compound & system & functional & remark & favoured charge state with the Fermi energy at the 4H-SiC VBM [e] & stable charge q for a Fermi energy at the 4H-SiC conduction-band edge [e] \\
\hline
Al-on-Si substitutional center near the interface of SiO$_2$ with the polar basal planes of 4H-SiC & 0.6 Å into the 4H-SiC from interface 1, the Si face, (0001), of 4H-SiC against SiO2 & TASK & one site in one model; shallow levels aren't counted & 0.00 & -1 \\